At the WC level, trigonal PbGe8Si3 in P3m1 (+1.5% shear deformation between [1-100] and [11-20]) shows an energy relative to the unstrained structure of 0.234 meV atom⁻¹ and a shear stress σ_s of 0.381 GPa.
According to vdW-DF3-opt1, Sn3Ge2S10 in P-3m1 (-2.4% biaxial strain in the (0001) plane, other dimensions held) has an energy relative to the unstrained structure of 14.27 meV atom⁻¹ and an average in-plane stress (tensile positive) of -4.601 GPa.
According to PET-OMat-S+D3(BJ) (machine-learned potential), alpha-quartz silicon(IV) oxide (uniaxial [0001] strain of +0.5%) has an energy relative to the unstrained structure of 0.098 meV atom⁻¹ and a uniaxial stress σ (positive in tension) of 0.494 GPa.
At the DFT (r2SCAN) level, cubic NbAu3Te4 in P-43m ((110)-plane biaxial strain: -2%) shows an energy relative to the unstrained structure of 4.783 meV atom⁻¹ and an average in-plane stress (tensile positive) of -1.263 GPa.
According to r²SCAN+SOC, rhombohedral B5Bi2As2Sb in R3m (ε_biax = +2% in the (0001) plane, all other strains zero) has an energy relative to the unstrained structure of 11.01 meV atom⁻¹ and an average in-plane stress (tensile positive) of 4.846 GPa.
At the DFT (PBEsol) level, monoclinic ZrIn2F6 in C2/m (+2% strain along the [100] axis, no transverse cell relaxation) shows an energy relative to the unstrained structure of 0.691 meV atom⁻¹ and a uniaxial stress σ (positive in tension) of 0.552 GPa.
At the DFT (PBEsol) level, orthorhombic Sn2Cs2Cl5I in Amm2 ((001)-plane biaxial strain: -2%) shows an energy relative to the unstrained structure of 5.295 meV atom⁻¹ and an average in-plane stress (tensile positive) of -1.243 GPa.
At the Stillinger-Weber (force field) level, orthorhombic Cd3Zn2SSe4 in Imm2 (ε_biax = +1.5% in the (001) plane, all other strains zero) shows an energy relative to the unstrained structure of 4.783 meV atom⁻¹ and an average in-plane stress (tensile positive) of 1.989 GPa.
According to PET-MAD-S 1.6 (machine-learned potential), BaSr3Co2Pd2N2 in Fmmm (+0.5% biaxial strain in the (010) plane) has an energy relative to the unstrained structure of 0.698 meV atom⁻¹ and an average in-plane stress (tensile positive) of 1.067 GPa.
According to DFT (PBEsol), monoclinic indium digermanate (+3.6% shear deformation between [100] and [010]) has an energy relative to the unstrained structure of 2.517 meV atom⁻¹ and a shear stress σ_s of 1.720 GPa.
According to DFT-LDA, ScAlO3 in P21/m (+3% biaxial strain in the (100) plane, other dimensions held) has an energy relative to the unstrained structure of 23.33 meV atom⁻¹ and an average in-plane stress (tensile positive) of 10.26 GPa.
At the MS0 level, orthorhombic InSc2N3 in Immm (+3% strain along the [100] axis, no transverse cell relaxation) shows an energy relative to the unstrained structure of 12.51 meV atom⁻¹ and a uniaxial stress σ (positive in tension) of 11.53 GPa.